Computed values

We ran DFT (PBEsol) on rock-salt SrTe (uniaxial strain ε = -1% along [001]) and found that its cell volume per atom is 35.9 Å^3/atom.
When NiRuCu2 (I4/mmm) is calculated with MACE-MPA-0 (machine-learned potential), the cell volume per atom is 12.3 Å^3/atom.